First-principles data

formula  theory  remark  ΔE_form, energy zero set by solid Mo and CH4, NH3, H2O and H2 gases [eV]
Mo(110) with adsorbed MoO((CH3)3CN)  RPBE//rev-vdW-DF2  the same calculation in rev-vdW-DF2 missed its lab check; a ligand is bound by another atom than usual  2.55